Calculated properties

Ni3Ge on Ga2AsSb(001) was studied in DFT-r2SCAN, where its specific interfacial energy equals 0.85 J/m². Within DFT-r2SCAN, MoB on CdS(0001) is found to have a specific interfacial energy of 1.57 J/m². Within DFT-r2SCAN, a TaNi$_2$ contact to AlGaAs$_2$(001) is found to have a specific interfacial energy of 1.01 J/m². a dihafnium silicide contact to cadmium selenide (0001) was studied in DFT-r2SCAN, where its specific interfacial energy equals 0.08 J/m². a Nb$_2$Se$_3$ contact to β-Ga$_2$O$_3$(100) was studied in DFT-r2SCAN, where its specific interfacial energy equals 0.79 J/m². Within DFT-r2SCAN, RhGa on GaAs(110) is found to have a specific interfacial energy of 1.04 J/m². LaPb3 on GaAs(001) was studied in DFT-r2SCAN, where its specific interfacial energy equals -0.16 J/m². Within DFT-r2SCAN, a zirconium monosilicide contact to β-Ga$_2$O$_3$(001) is found to have a specific interfacial energy of -1.54 J/m².